| compound | symmetry | system | functional | density of states within about 0.4 eV of the Fermi level [states/eV per atom] |
|---|---|---|---|---|
| δ′-niobium mononitride | - | lutetium-on-niobium substitution, 1 in 18 | DFT-PBEsol | 0.267 |
| WMo4Rh5 | P4/mmm | Pd substituting for Rh (site 3 of 3), 5% Pd | DFT-PBEsol | 0.653 |
| La2IrPd | #225 | nickel-on-iridium substitution, 1 in 8 | hybrid DFT (HSE06) | 0.501 |
| Y2RhGa3 | #194 | - | DFT (r2SCAN) | 0.569 |